1. Ag2Al9Ca3 (space group C2/m), neutral V_{Ca} defect (12-fold site), 28-atom cell: HSE06 density of electronic states g(E) within roughly 0.4 eV on either side of the Fermi level 0.239 states/eV per atom
2. La9ScSn2 (space group P4/mmm), Ga_{Sn} defect, 1 in 4: HSE06 density of electronic states g(E) within roughly 0.4 eV on either side of the Fermi level 1.052 states/eV per atom
3. F6K2LiNi (space group Fm-3m), Sr_{K} defect, 1 in 6: HSE06 density of electronic states g(E) within roughly 0.4 eV on either side of the Fermi level 0.000 states/eV per atom, net magnetic moment of the simulation cell (spin only) 4 μB, maximum site-projected spin moment 1.790 μB
4. In4Ir3Rh (space group I4/mmm): HISS density of electronic states g(E) within roughly 0.4 eV on either side of the Fermi level 0.327 states/eV per atom
5. AgCuO2 (space group P63/mmc): HSE06 density of electronic states g(E) within roughly 0.4 eV on either side of the Fermi level 0.015 states/eV per atom, maximum site-projected spin moment 1.066 μB
6. Si6TaTi2 (space group C222), vanadium at the Ta position, 1 in 4: r2SCAN density of electronic states g(E) within roughly 0.4 eV on either side of the Fermi level 0.307 states/eV per atom
7. Zn2SnAs3 (space group Cc), neutral Sn vacancy, 36-atom cell: SOGGA11 density of electronic states g(E) within roughly 0.4 eV on either side of the Fermi level 0.325 states/eV per atom
8. AgInLaMg (space group F-43m), Pb_{In} defect, 1 in 8: r2SCAN density of electronic states g(E) within roughly 0.4 eV on either side of the Fermi level 0.392 states/eV per atom
9. AsPd4Sn3Sr2 (space group P-4m2), Ag_{Pd} defect (site 3 of 3), 1 in 16: HSE06 density of electronic states g(E) within roughly 0.4 eV on either side of the Fermi level 0.384 states/eV per atom
10. Cr3Si-type PtTi3, Pb_{Ti} defect, 1 in 24: PBEsol density of electronic states g(E) within roughly 0.4 eV on either side of the Fermi level 1.136 states/eV per atom
11. Ag3Al4Ba2Ga (space group P-4m2): HISS density of electronic states g(E) within roughly 0.4 eV on either side of the Fermi level 0.469 states/eV per atom, shear modulus (VRH average) 23.99 GPa, E_VRH 62.65 GPa, elastic constant C11 96.96 GPa, elastic constant C12 22.60 GPa, elastic constant C13 44.06 GPa
12. Ti6N (space group P-31m), O substituting for N, 1 in 4: LDA density of electronic states g(E) within roughly 0.4 eV on either side of the Fermi level 0.988 states/eV per atom
13. YRuZn2 (space group I4/mmm), Al substituting for Zn, 1 in 16: BLYP density of electronic states g(E) within roughly 0.4 eV on either side of the Fermi level 0.395 states/eV per atom
14. rhombohedral BaBiO3, K_{Bi} defect (site 2 of 2), 1 in 8: PBEsol density of electronic states g(E) within roughly 0.4 eV on either side of the Fermi level 0.115 states/eV per atom
15. FeCo5Pt6 (space group P4/mmm): HISS (remark: doubtful: the cell isn't fully relaxed) density of electronic states g(E) within roughly 0.4 eV on either side of the Fermi level 0.373 states/eV per atom, spin polarization near E_F -54.65 %, maximum site-projected spin moment 3.538 μB
16. In12ScSr3 (space group P4/mmm), Cd_{In} defect (site 3 of 5), 1 in 24: r2SCAN density of electronic states g(E) within roughly 0.4 eV on either side of the Fermi level 0.450 states/eV per atom
17. K2TaSnO6 (space group Fm-3m), In substituting for Sn, 1 in 4: vdW-DF-cx density of electronic states g(E) within roughly 0.4 eV on either side of the Fermi level 0.601 states/eV per atom
18. As3Mg4 (space group I-43d): HSE06 density of electronic states g(E) within roughly 0.4 eV on either side of the Fermi level 0.465 states/eV per atom
19. Al2InMgSr (space group Imm2), neutral Al_{Mg} defect, 25-atom cell: r2SCAN+D3(BJ) density of electronic states g(E) within roughly 0.4 eV on either side of the Fermi level 0.247 states/eV per atom
20. C2N4NbTi5 (space group P3m1), neutral Nb_{Ti} defect (site 4 of 5), 48-atom cell: r2SCAN+D3(BJ)-ATM (remark: doubtful: the cells may differ in a second way, such as a distortion that only some of them made, so their differences needn't come from the stated change) density of electronic states g(E) within roughly 0.4 eV on either side of the Fermi level 0.316 states/eV per atom
21. CrNb2 (space group I4/mmm): r2SCAN+rVV10 density of electronic states g(E) within roughly 0.4 eV on either side of the Fermi level 1.051 states/eV per atom
22. AsCu3Te4 (space group I-42m), Ge_{As} defect, 1 in 4: HSE12 density of electronic states g(E) within roughly 0.4 eV on either side of the Fermi level 0.188 states/eV per atom
23. As3Ca2MgRh4 (space group P-4m2): PBEsol density of electronic states g(E) within roughly 0.4 eV on either side of the Fermi level 0.514 states/eV per atom
24. CaAg4Al8Si (space group P4mm): SG4 density of electronic states g(E) within roughly 0.4 eV on either side of the Fermi level 0.285 states/eV per atom